According to vdW-DF-C09, LaNiAl4Ge2 (R-3m, No. 166) (-2% isotropic strain within the (0001) plane) has a calculated electronic band gap of 0.0 eV.